Simulation summary

We ran DFT-r2SCAN on Ta_{Sc} (13-fold site) in Sc₅P₄O (I4) (20% Ta) and found that its density of states within about 0.4 eV of the Fermi level is 0.433 states/eV per atom. When V_{Sn}⁰ (5-fold site) in AuCuSn₃ (P1̄) (30-atom cell) is calculated with DFT-r2SCAN, the density of states within about 0.4 eV of the Fermi level is 0.403 states/eV per atom. When H_{O} (site 1 of 2) in nine-layer rhombohedral BaRuO₃ (1 in 18) is calculated with DFT-HSE06, the density of states within about 0.4 eV of the Fermi level is 0.282 states/eV per atom. When Ag4Al2Ga (Pm) is calculated with BEEF-vdW, the density of states within about 0.4 eV of the Fermi level is 0.289 states/eV per atom. When Co₃Ga₄ (R3̄m) is calculated with DFT-PBEsol, the density of states within about 0.4 eV of the Fermi level is 0.719 states/eV per atom. When Sb_{Ir} in Ca₂IrCuN (P4/mmm) (1 in 6) is calculated with r2SCAN+SOC, the density of states within about 0.4 eV of the Fermi level is 0.324 states/eV per atom. When Sr₂TiRuO₆ (Fm3̄m) is calculated with PBEsol+SOC, the density of states within about 0.4 eV of the Fermi level is 0.312 states/eV per atom, the largest spin moment on one atom is 1.272 μB and the largest orbital moment on one atom, in size is 0.020 μB. When V_{Ru}⁰ (next to 6 Ru and 8 Ti) in ScTi₂Ru₃ (P4/mmm) (54-atom cell) is calculated with optB88-vdW, the density of states within about 0.4 eV of the Fermi level is 0.425 states/eV per atom. We ran optB88-vdW on Liᵢ⁰ in LiIrPb₂O₆ (R3) (30-atom cell) and found that its density of states within about 0.4 eV of the Fermi level is 0.405 states/eV per atom. We ran r2SCAN+SOC on Mg₂Au₂Ag (P4/mbm) and found that its density of states within about 0.4 eV of the Fermi level is 0.290 states/eV per atom. When H substituting for O (next to 1 Cu) in Ca2CuO3 (Immm) (16.7% H) is calculated with DFT (LDA) (remark: doubtful: the average over energy may be far from the value at the Fermi level itself, and can even change the other way), the density of states within about 0.4 eV of the Fermi level is 0.242 states/eV per atom. When a neutral Ti-on-Mo antisite (next to 5 S and 1 Se) in TiMoS2Se2 (Pm) (24-atom cell) is calculated with DFT-r2SCAN (remark: doubtful: the average over energy may be far from the value at the Fermi level itself, and can even change the other way), the density of states within about 0.4 eV of the Fermi level is 0.345 states/eV per atom. When a neutral Co-on-Hf antisite in HfCo2 (Fd-3m) (24-atom cell) is calculated with DFT-PBEsol, the density of states within about 0.4 eV of the Fermi level is 1.350 states/eV per atom, the spin polarisation near the Fermi level is -31.35 %, the net spin moment of the cell is 9.927 μB and the largest spin moment on one atom is 0.973 μB. When Cd_{Ga} in Ta₅GaSi₂ (Fmmm) (1 in 4) is calculated with r2SCAN+SOC, the density of states within about 0.4 eV of the Fermi level is 0.259 states/eV per atom. We ran DFT-PBEsol on Al_{Ga} (next to 12 Ga) in AgGa₇ (Fm3̄m) (1 in 28) and found that its density of states within about 0.4 eV of the Fermi level is 0.396 states/eV per atom. We ran DFT-HSE06 on Ga_{Ca}⁰ in Ca₂Rh₃NiGa₄ (P4̄m2) (30-atom cell) and found that its density of states within about 0.4 eV of the Fermi level is 0.296 states/eV per atom. When TaTiFe (Imma) is calculated with r2SCAN+rVV10, the density of states within about 0.4 eV of the Fermi level is 0.728 states/eV per atom, the spin polarisation near the Fermi level is 33.08 % and the largest spin moment on one atom is 1.866 μB. When SrCa₂Nb₃O₉ (P3̄m1) is calculated with optPBE-vdW, the density of states within about 0.4 eV of the Fermi level is 0.255 states/eV per atom. We ran DFT-r2SCAN on NbW3S8 (Pm) and found that its density of states within about 0.4 eV of the Fermi level is 0.253 states/eV per atom. We ran r2SCAN+rVV10 on Ti3Ag2Al (P4/mmm) (remark: doubtful: the cells may be in different spin or electronic states, so their differences needn't come from the stated change) and found that its density of states within about 0.4 eV of the Fermi level is 0.764 states/eV per atom. When ScCoNiGa (F-43m) is calculated with HISS, the density of states within about 0.4 eV of the Fermi level is 0.277 states/eV per atom, the spin polarisation near the Fermi level is 29.48 % and the largest spin moment on one atom is 1.646 μB. We ran DFT-r2SCAN on Ga substituting for Si (next to 6 Ti) in WTi5C4Si2 (P3m1) (1 in 8) and found that its density of states within about 0.4 eV of the Fermi level is 0.290 states/eV per atom. When Pd_{Ag} (site 3 of 4) in Co₃Ag₂ (P3m1) (8.33% Pd) is calculated with DFT-PBEsol, the density of states within about 0.4 eV of the Fermi level is 0.921 states/eV per atom, the spin polarisation near the Fermi level is -59.14 %, the net spin moment of the cell is 29.67 μB and the largest spin moment on one atom is 1.794 μB. We ran DFT-r2SCAN on Sn_{Ga} (12-fold site) in AgGa₆ (P4/mmm) (1 in 24) and found that its density of states within about 0.4 eV of the Fermi level is 0.354 states/eV per atom. When Au_{Ru} in TiRuAl₅ (P4/mmm) (1 in 4) is calculated with DFT-PBEsol, the density of states within about 0.4 eV of the Fermi level is 0.440 states/eV per atom. We ran rMS-RPBEl on Y2PtN2 (I4/mmm) and found that its density of states within about 0.4 eV of the Fermi level is 0.155 states/eV per atom. We ran MS-PBEl on Zr_{Hf} in ScHfP₂ (I4₁/amd) (1 in 8) and found that its density of states within about 0.4 eV of the Fermi level is 0.308 states/eV per atom. When CaNi₂Zn₃ (P6/mmm) is calculated with DFT (LDA) (remark: doubtful), the density of states within about 0.4 eV of the Fermi level is 0.462 states/eV per atom. We ran DFT-r2SCAN on Sc5ZrAu4 (P4/mmm) and found that its density of states within about 0.4 eV of the Fermi level is 0.850 states/eV per atom. When V_{Cu}⁰ in CaCu₄In₈ (C2/m) (26-atom cell) is calculated with DFT (LDA), the density of states within about 0.4 eV of the Fermi level is 0.353 states/eV per atom. When Cd_{In} (12-fold site) in Sc₃Rh₂In₄ (P6̄) (1 in 12) is calculated with r2SCAN+SOC, the density of states within about 0.4 eV of the Fermi level is 0.515 states/eV per atom. We ran DFT-r2SCAN on gamma′-AlCu₃ and found that its density of states within about 0.4 eV of the Fermi level is 0.277 states/eV per atom.